Calculated properties

monoclinic FeSc3Ge3 (#12) / r2SCAN meta-GGA / lowest energy change on exchanging the positions of two dissimilar atoms 1.58 eV
chalcopyrite lithium indium ditelluride (#122) / r²SCAN+rVV10 / lowest energy change on exchanging the positions of two dissimilar atoms 0.93 eV
hexagonal Ni5Mo (#189) / r2SCAN meta-GGA / lowest energy change on exchanging the positions of two dissimilar atoms 0.17 eV
hexagonal MnNi2Te3 (#194), elements: metals / r2SCAN meta-GGA / lowest energy change on exchanging the positions of two dissimilar atoms 0.47 eV
FeB-type manganese monoboride / r2SCAN meta-GGA (remark: another defect is cheaper) / lowest energy change on exchanging the positions of two dissimilar atoms 7.79 eV
monoclinic Pd2Y5 (#15) / r2SCAN meta-GGA (remark: another defect is cheaper) / lowest energy change on exchanging the positions of two dissimilar atoms 3.61 eV
IrSn2 (Fm-3m) / r2SCAN meta-GGA / lowest energy change on exchanging the positions of two dissimilar atoms 2.79 eV
zinc-blende GaAs (F-43m), elements: metals / r2SCAN meta-GGA / lowest energy change on exchanging the positions of two dissimilar atoms 2.64 eV
Mn6FeCo5 (Immm) / r2SCAN meta-GGA / lowest energy change on exchanging the positions of two dissimilar atoms 0.10 eV
BaAg2PbS3 (P21/c) / r²SCAN+rVV10 / lowest energy change on exchanging the positions of two dissimilar atoms -0.18 eV
orthorhombic CuHf3N (#63) / r2SCAN meta-GGA / lowest energy change on exchanging the positions of two dissimilar atoms 3.83 eV
tetragonal SnIn2ZnP4 (#82), elements: metals / r2SCAN meta-GGA / lowest energy change on exchanging the positions of two dissimilar atoms 0.23 eV
Sb3AsTe6 (R3m), elements: metals / r2SCAN meta-GGA / lowest energy change on exchanging the positions of two dissimilar atoms -0.04 eV
trigonal Co3Mn2Si (#164), elements: metals / r2SCAN meta-GGA / lowest energy change on exchanging the positions of two dissimilar atoms 0.45 eV
tetragonal InHg2CuSe4 (#121), elements: metals / r²SCAN+rVV10 / lowest energy change on exchanging the positions of two dissimilar atoms 0.11 eV
Ca3TlBi2 (Immm) / r²SCAN+rVV10 / lowest energy change on exchanging the positions of two dissimilar atoms 1.06 eV